DFT results

Task: estimate the HSE06 result for Sn on Hf's site next to interstitial Li in monoclinic HfO2 in P21/c (net spin 0 μB at charge +1 and 1 μB at charge 0) (remark: one charge is never the lowest (negative U); the host also self-traps holes; such values missed their lab check).
Answer: luminescence band width at 0 K for capture of a hole by the defect with charge 0 0.60 eV